First-principles data

Q: What does RPBE on r2SCAN geometries give for substitutional Sc on the Al sublattice at an anti-phase boundary on (110) in nickel monoaluminide (NiAl) (Pm-3m) (R = 1/2[1-11], after in-plane sliding away from the ideal structure) (remark: not checked against measurements)?
A: The segregation energy at the site closest to the fault plane (negative = bound) is -0.106 eV.